Calculated properties

crystal	symmetry	functional	atomic volume [Å3/atom]
monoclinic ordered Mg0.2Cd0.8Se	Cm, #8	r2SCAN	28.3